Computed values

When Ti4CoCuAl4 (space group P4mm) (2 + 2 superlattice) is calculated with r2SCAN meta-GGA, the N(E) within ~0.4 eV of E_F is 0.715 states/eV per atom.
When Cr1 Mn1 O4 (space group Cmcm, no. 63) is calculated with r2SCAN+rVV10 (remark: not the ground state), the largest single-site spin moment (m_max) is 3.966 μB.
In the lab, NiPt (disordered, Fm-3m) shows a saturation moment per atom of 0.25 μB (disordered, vibrating sample magnetometer). We ran r2SCAN meta-GGA on L10 NiPt and found that its total magnetic moment per atom is 0.62 μ_B/atom.
We ran rSCAN on MoPtPd (space group Imm2) and found that its calculated energy band gap is 0.00 eV.
We ran r2SCAN+rVV10 on Cl2 Hf1 I4 Zr1 (space group C2, no. 5) (1:1 superlattice) (remark: doubtful: the cell's symmetry or starting geometry may have kept it from a lower structure) and found that its N(E) within ~0.4 eV of E_F is 0.430 states/eV per atom.
We ran r2SCAN meta-GGA on Fe1 Ir1 Rh6 (space group P-6m2, no. 187) (1:1 superlattice) (remark: doubtful) and found that its mean atomic volume is 13.8 Å3/atom.
We ran PET-OMat-S (machine-learned potential) on Ag1 La2 Pd2 (space group Cmmm, no. 65) and found that its E_f is -0.68 eV/atom.
When B1 C1 Co1 Sc1 (space group Pmm2, no. 25) (2:2 superlattice) is calculated with DFT (PBEsol), the ρ is 4.923 g cm⁻³, the avg. NN distance r_NN is 1.841 Å, the lattice constant a is 3.201 Å, the cell length b is 4.578 Å, the unit cell dimension c is 11.66 Å and the average nearest-neighbor distance for carbon atoms is 1.382 Å.
When Ge1 Ni1 Pd1 Pt2 Si1 (space group P3m1, no. 156) (1:1 superlattice) is calculated with DFT (PBEsol), the E_f is -0.51 eV/atom.
When NaLiTi2S4 (space group P21/m) (2 + 2 superlattice) is calculated with BLYP, the calculated energy band gap is 0.00 eV.
When Au1 Cd1 Pd4 W2 (space group R-3m, no. 166) (1:1 superlattice) is calculated with r2SCAN meta-GGA, the ρ is 14.42 g cm⁻³, the avg. NN distance r_NN is 2.755 Å, the lattice constant a is 2.825 Å, the unit cell dimension c is 55.15 Å, the average distance from Au to its 12 nearest neighbors is 2.865 Å and the average distance from Cd to its 12 nearest neighbors is 2.857 Å.
When Cu1 Ni2 (space group P-3m1, no. 164) is calculated with WC, the N(E) within ~0.4 eV of E_F is 1.261 states/eV per atom, the spin polarisation near the Fermi level is -49.39 % and the largest single-site spin moment (m_max) is 0.467 μB.
We ran DFT (PBEsol) on Fe2 Ge2 Pd1 Pt1 (space group P4mm, no. 99) and found that its total magnetic moment per atom is 0.63 μ_B/atom.
When Pd6CuAuIn2 (space group P-1) (2 + 2 superlattice) is calculated with HSE06 hybrid DFT, the N(E) within ~0.4 eV of E_F is 0.278 states/eV per atom.
When Hf2 S2 Se5 Sn2 Te1 (space group P3m1, no. 156) (2:2 superlattice) is calculated with r2SCAN+D3(BJ), the mean atomic volume is 25.6 Å3/atom.
When Co1 Mo1 Ni2 (space group P4/mmm, no. 123) is calculated with PET-OMat-S (machine-learned potential), the E_f is 0.03 eV/atom.